Simulation summary

Formula; System; Functional; Remark; Initial-state oxygen 1s core-electron binding energy minus its mean value in the film without defects [eV]; Initial-state O 1s core-level binding energy shift relative to the same atom in the defect-free structure [eV]
amorphous InGaZnO4; "O atom (of a hydroxyl; neighbours Ga at 2.02 Å (which has 6 O), In at 2.23 Å (5 O), In at 2.48 Å (5 O); H at 0.981 Å; 0.98 Å from the defect) at interstitial H (charge +1; as a hydroxyl; nearest metals In at 2.3 Å, Ga at 2.4 Å, In at 2.5 Å, Ga at 2.6 Å and Ga at 2.9 Å)"; r2SCAN; "not checked against measurements; a learned potential made the glass; without the cell's charged background, about 0.2 eV higher per unit of positive charge; with the core hole its sign may differ"; 0.73; 1.38